{"formula": "In2Al2PAs3", "sg": "Cm", "case": "(010) surface, 8.2 Å film", "xc": "LDA", "surface energy [J m⁻²]": 0.73}